OH-terminated α-cristobalite SiO2(101) with 4.9 OH nm⁻² as single silanols, reaction O-Si(OEt)3* + O → O-Si(OEt)2(OCHMe)* + OH (hydrogen abstraction by a radical; following O-H* + Si(OEt)4 → O-Si(OEt)3* + EtOH; the grafted Si is bonded to one O of the surface), cell area 1.63 nm² / r²SCAN+rVV10 / zero-point correction to the reaction energy (from the separated reactants to the separated products) -0.17 eV
otherwise H-covered Si(001)-2×1 with rebonded SB steps, reaction SiCl3* + H* → SiCl2* + HCl(g) (elimination from an adsorbed fragment; the group's Cl leaves with the other site's H, and its Si atom bonds to that site) at two neighbouring rebonded atoms at a step's foot (Si-SiCl3 and Si-H), 4.73 nm² cell / r²SCAN+rVV10 / zero-point correction to the reaction energy (to the separated products) -0.07 eV
clean In2O3(111), bixbyite (D5_3) structure, ligand transfer O* + TaF5 → O-TaF4* + F*, which hands F to a top In atom (originally bonded to 5 O), 1.78 nm² supercell / r²SCAN+rVV10 (remark: the ligand ends on another atom) / zero-point correction to the reaction energy (from the separated reactants to the product) 0.04 eV
hydrogen-passivated Ge(100)-2×1 surface with one hydrogen atom on each dimer atom, etch step (*Ge)2GeI2 → the surface without it + GeI2(g) (GeI2 leaving; once the site has reacted with 1 HI), cell area 1.28 nm² / r²SCAN+rVV10 / zero-point correction to the reaction energy (to the separated products) -0.05 eV
otherwise clean Si0.5Ge0.5(001)-2×1, strained to the lattice of Si (−2.0%), reaction Ga(CH3)2* → GaCH3* + CH3* (decomposition of an adsorbed fragment; the group's CH3 moves to a surface Si atom that is three or more bonds from its site, and its Ga atom bonds to a surface Ge atom that is two bonds from its site) at the two atoms of one dimer (Si-Ga(CH3)2 and Si-CH3), 2.36 nm² cell / r²SCAN+rVV10 (remark: a state with two lone dangling bonds may have a lower, spin-polarized form; one random arrangement of the alloy; the reference surface isn't in its lowest form; the reference surface relaxed to a lower form) / zero-point correction to the reaction energy 0.05 eV
amorphous Ta3N5, reaction Ta-N + HCl → Ta-Cl + H-N of one molecule with one Ta-N bond, at one 1.89 Å bond picked for a low transition state, with the attacked Ta bonded to 5 N, and the leaving N to 3 Ta at angles of 93° and 172° to the bond / r²SCAN+rVV10 (remark: a learned potential made the glass; other bonds change too; the molecule splits at another bond first; the attacked bond doesn't fully break) / zero-point correction to the reaction energy (from the free gas and the empty glass) 0.16 eV
β-Si3N4(0001) slab covered with 6.0 Cl/nm² and 6.0 NH/nm², etch step (*N)2SiCl2 + HF(g) → (*N)SiCl2F + *NH (HF breaking the Si-N back bond; once the site has reacted with 1 HCl; the site also has a dative bond to *NH2), cell area 1.50 nm² / r²SCAN+rVV10 (remark: includes the relief of any strain from the step before; other bonds change too) / zero-point correction to the reaction energy (from the separated reactants to the product) 0.11 eV
hydroxylated anatase-phase TiO2 (001), terminal OH site density 4.7 per nm², reaction O-H* + O-Ti(NEtMe)3* → (O)2Ti(NEtMe)2* + HNEtMe (later ligand exchange; following O-H* + Ti(NEtMe)4 → O-Ti(NEtMe)3* + HNEtMe; the grafted Ti is bonded to one O of the surface), 1.28 nm² supercell / r²SCAN+rVV10 (remark: may be largely strain; the starting surface has a lower form) / zero-point correction to the reaction energy (to the separated products) 0.00 eV